Compound; Symmetry; System; Functional; N↑ − N↓ in the atom's Voronoi cell [electrons]
beta-Si3N4; P63/m; Si-vacancy pair (SiN–VN), charge +1, spin 1/2, on the N site with 3 Si at a mean 1.73 Å and the N site with 3 Si at a mean 1.74 Å, about C1 symmetry, nucleus: Si with 4 N at 1.72 to 1.73 Å, 2.9 Å from the atom with the most spin; r2SCAN on HSE06 geometries; 0.011